## intermetallic CuAl2 [#140], random substitution of aluminum by silver, c = 2.9/100 per lattice site, or 4% relative to Al sites only, static ions, directional average
LDA + Kubo-Greenwood on PBEsol geometries results
residual resistivity ρ0: 8.2 μΩ cm
specific residual resistivity of the defects ρ0/c: 2.9 μΩ cm per % of sites

## In2O3 in the amorphous phase, In atom (neighbours O at 2.08, 2.10, 2.16 and 2.20 Å; H at 1.88 Å; nearest metal In at 3.23 Å; 1.88 Å from the defect) at an O vacancy holding one H (charge +1; as H on metal; the missing O was bonded to 3 In; nearest metals In at 2.1 Å, In at 2.2 Å, In at 2.3 Å, In at 3.1 Å and In at 3.2 Å)
DFT (r2SCAN) results
remark: not checked against measurements; a learned potential made the glass; without the cell's charged background, about 0.2 eV higher per unit of positive charge; with the core hole its sign may differ
initial-state In 1s core-level binding energy shift relative to the In average in the defect-free film: 0.22 eV
In 1s binding energy shift without final-state effects, relative to the same atom in the absence of the defect: 0.36 eV

## wurtzite AlN [#186], Fe replacing Al, charge -1, spin 2, about Cs symmetry, nucleus: N with 3 Al at 1.84 Å and 1 Fe at 2.08 Å, 2.08 Å from the atom with the most spin
DD-PBE0 on HSE06 geometries results
¹⁴N isotropic hyperfine coupling constant: 2.40 MHz
¹⁴N anisotropic hyperfine constant b (A∥ = a + 2b): 0.51 MHz
¹⁴N quadrupole coupling constant e²qQ/h: -0.23 MHz
atomic spin population (Voronoi partitioning): 0.056 electrons

## monoclinic (P21/c) HfO2 with Al on 6.25% of the cation sites and Ta on 6.25% of the cation sites, clamped to the polar phase's (001) plane at 0% biaxial strain, in its own lowest orientation, one quasi-random Hf28Al2Ta2O64 cell
DFT (r2SCAN) results
remark: not checked against measurements
energy difference from the polar Pca2_1 film, E − E_film(Pca2_1): -39.6 meV per formula unit